r²SCAN-L gives Sc2Hf2Pd9Pt3 (Cm) a DOS within ~0.4 eV of EF of 0.475 states/eV per atom.
r2SCAN predicts that tetragonal LiZrPdAl (P42/mmc) has a DOS within ~0.4 eV of EF of 0.435 states/eV per atom and a ΔE relative to the F-43m configuration of 153.7 meV atom⁻¹.
HSE06 gives Ce3Pt4Ge2Si2 (Immm) (at 6 GPa) (remark: doubtful: the cells may be in different spin or electronic states, so their differences needn't come from the stated change) a DOS within ~0.4 eV of EF of 0.445 states/eV per atom and a spin polarization near the Fermi level of 4.66 %.
HSE06 gives hexagonal La5ZnPb3 (P63/mcm) (+1.6% (0001) biaxial strain) a DOS within ~0.4 eV of EF of 0.832 states/eV per atom.
PBEsol gives monoclinic In6PBi2Sb3 (Cm) a DOS within ~0.4 eV of EF of 0.100 states/eV per atom.
PBEsol gives tetragonal Pd6NiAu (P4/mmm) (alternating spin-up and spin-down (110) planes) a DOS within ~0.4 eV of EF of 1.572 states/eV per atom, a largest local magnetic moment (spin contribution) of 0.760 μ_B and an energy with respect to the ferromagnetically initialized state of 41.92 meV per Ni atom.
r²SCAN-L gives CrAu6In (P4/mmm) (spins alternating (110) planes) a DOS within ~0.4 eV of EF of 0.373 states/eV per atom and a largest local magnetic moment (spin contribution) of 3.887 μ_B.
HISS gives monoclinic Au8Zn2Mg (C2/m) (in the Au8Zn2Ga lattice) a DOS within ~0.4 eV of EF of 0.217 states/eV per atom.
mTASK predicts that trigonal SrFeCr2O8 (P-3m1) (uniaxial strain ε = +2% along [11-20]) has a DOS within ~0.4 eV of EF of 0.268 states/eV per atom, a spin polarization near the Fermi level of -99.96 % and a largest local magnetic moment (spin contribution) of 4.127 μ_B.
rev-vdW-DF2 predicts that trigonal NbRe3Se6Te2 (P3m1) has a DOS within ~0.4 eV of EF of 0.841 states/eV per atom.
TM predicts that cubic ZrGa12 (Fm-3m) has a DOS within ~0.4 eV of EF of 0.410 states/eV per atom.
PBEsol gives Zr8Co3Cu (C222) (-1% biaxial strain in the (010) plane) a DOS within ~0.4 eV of EF of 1.202 states/eV per atom, an energy relative to the unstrained structure of 1.176 meV atom⁻¹ and an average in-plane stress (tensile positive) of -1.070 GPa.
PBEsol gives monoclinic Ba5YC6 (C2/m) (in the Ba5YO6 lattice) a DOS within ~0.4 eV of EF of 1.028 states/eV per atom.
LDA predicts that tetragonal Mg4Sc6HfZr (I4/mmm) (+2% (001) biaxial strain) has a DOS within ~0.4 eV of EF of 1.207 states/eV per atom.
r2SCAN gives W3C (Pnma) a DOS within ~0.4 eV of EF of 0.395 states/eV per atom.
LDA gives monoclinic Ge5Si3C6 (Cm) (+1% (001) biaxial strain) a DOS within ~0.4 eV of EF of 0.092 states/eV per atom.
r2SCAN predicts that rhombohedral Ca3Ni8In (R3m) has a DOS within ~0.4 eV of EF of 0.810 states/eV per atom.
LDA gives Ni2In-type Mn2Sn (in the ferromagnetic phase) a DOS within ~0.4 eV of EF of 0.990 states/eV per atom, a spin polarization near the Fermi level of -24.75 % and a largest local magnetic moment (spin contribution) of 2.551 μ_B.
r2SCAN gives rhombohedral La3Y3Pd8 (R3) a DOS within ~0.4 eV of EF of 0.532 states/eV per atom.
PBEsol predicts that Y6SiGe5 (C2) has a DOS within ~0.4 eV of EF of 0.521 states/eV per atom.
r2SCAN gives Y3Sc2SiTe5 (C2/m) (+0.8% biaxial strain in the (010) plane) a DOS within ~0.4 eV of EF of 0.311 states/eV per atom, an energy relative to the unstrained structure of 1.609 meV atom⁻¹ and an average in-plane stress (tensile positive) of 1.036 GPa.
HSE06 gives trigonal Si9C7 (P3m1) (under an applied pressure of 4 GPa) a DOS within ~0.4 eV of EF of 0.151 states/eV per atom.
rSCAN gives tetragonal Mn4HgO5 (I4/m) (NM calculation) a DOS within ~0.4 eV of EF of 1.250 states/eV per atom.
optB88-vdW predicts that VTi2Si3C6 (P3m1) (+2% uniaxial strain along [11-20], other dimensions held) has a DOS within ~0.4 eV of EF of 0.320 states/eV per atom.